Calculated properties

## monoclinic barium molybdate (C2/c, no. 15), calcium replacing molybdenum, 1 in 4
B3LYP results
remark: doubtful
theoretical widest gap in the density of states around E_F: 2.919 eV
experimental value: undoped BaMoO4 (scheelite, I41/a): optical gap 4.5 eV (powder, ball-milled 5 h at 500 rpm, crystallite size 24 nm, UV-Vis absorption)

## tetragonal bismuth oxyselenide (I4/mmm, no. 139)
mTASK results
theoretical widest gap in the density of states around E_F: 1.458 eV
theoretical energy gap between occupied and unoccupied states: 1.458 eV